Calculated properties

## the gas-phase protolysis MoF5I + HI → MoF4I2 + HF
transition-state theory with Eckart tunneling on ωB97M-V//ωB97X-D3(BJ) results
remark: this method missed its lab check on rates
common logarithm of the limiting high-pressure reaction probability per collision at 100 °C: -15.7
common logarithm of the limiting high-pressure reaction probability per collision at 200 °C: -13.2
common logarithm of the limiting high-pressure reaction probability per collision at 300 °C: -11.6
common logarithm of the limiting high-pressure reaction probability per collision at 400 °C: -10.4

## gas-phase protolysis Ir(Me-amd)(CO)2 + HCOOH → Ir(HCOO)(CO)2 + HMe-amd, HMe-amd: N,N'-dimethylacetamidine, Me-amd: N,N'-dimethylacetamidinate
transition-state theory with Eckart tunneling on ωB97M-V//ωB97X-D3(BJ) results
remark: this method missed its lab check on rates
common logarithm of the limiting high-pressure reaction probability per collision at 100 °C: -9.4
common logarithm of the limiting high-pressure reaction probability per collision at 200 °C: -8.7
common logarithm of the limiting high-pressure reaction probability per collision at 300 °C: -8.3
common logarithm of the limiting high-pressure reaction probability per collision at 400 °C: -8.0

## gas-phase protolysis Pt(MeCp)(CH3)2(OH) + H2O → Pt(MeCp)(CH3)(OH)2 + CH4
transition-state theory with Eckart tunneling on ωB97M-V//ωB97X-D3(BJ) results
remark: this method missed its lab check on rates
common logarithm of the limiting high-pressure reaction probability per collision at 100 °C: -28.5
common logarithm of the limiting high-pressure reaction probability per collision at 200 °C: -23.6
common logarithm of the limiting high-pressure reaction probability per collision at 300 °C: -20.4
common logarithm of the limiting high-pressure reaction probability per collision at 400 °C: -18.0

## ligand-exchange pathway from In(CH3)3 + TiCl4 to In(CH3)2Cl + Ti(CH3)Cl3 in the gas phase
transition-state theory with Eckart tunneling on ωB97M-V//ωB97X-D3(BJ) results
remark: not checked against measurements; part of the path wasn't followed, so the barrier may be higher; overstated, as the saddle lies below the reactants
common logarithm of the limiting high-pressure reaction probability per collision at 100 °C: -6.6
common logarithm of the limiting high-pressure reaction probability per collision at 200 °C: -6.5
common logarithm of the limiting high-pressure reaction probability per collision at 300 °C: -6.3
common logarithm of the limiting high-pressure reaction probability per collision at 400 °C: -6.2

## IrCl(CO)2 + CH3CH2I → Ir(C2H5)ClI(CO)2 (gas phase, oxidative addition)
transition-state theory with Eckart tunneling on ωB97M-V//ωB97X-D3(BJ) results
remark: this method missed its lab check on rates; may be far slower at low pressure; backside and radical paths weren't searched
common logarithm of the limiting high-pressure reaction probability per collision at 100 °C: -7.2
common logarithm of the limiting high-pressure reaction probability per collision at 200 °C: -6.9
common logarithm of the limiting high-pressure reaction probability per collision at 300 °C: -6.7
common logarithm of the limiting high-pressure reaction probability per collision at 400 °C: -6.6

## gas-phase protolysis NbH3Cp2 + HI → NbH3CpI + CpH
transition-state theory with Eckart tunneling on ωB97M-V//ωB97X-D3(BJ) results
remark: this method missed its lab check on rates; one step's saddle wasn't found in DFT
common logarithm of the limiting high-pressure reaction probability per collision at 100 °C: -23.9
common logarithm of the limiting high-pressure reaction probability per collision at 200 °C: -19.6
common logarithm of the limiting high-pressure reaction probability per collision at 300 °C: -16.8
common logarithm of the limiting high-pressure reaction probability per collision at 400 °C: -14.8

## protonolysis reaction Sn(OH)Cl3(g) + H2O(g) → Sn(OH)2Cl2(g) + HCl(g)
transition-state theory with Eckart tunneling on ωB97M-V//ωB97X-D3(BJ) results
remark: this method missed its lab check on rates
common logarithm of the limiting high-pressure reaction probability per collision at 100 °C: -12.0
common logarithm of the limiting high-pressure reaction probability per collision at 200 °C: -10.5
common logarithm of the limiting high-pressure reaction probability per collision at 300 °C: -9.5
common logarithm of the limiting high-pressure reaction probability per collision at 400 °C: -8.8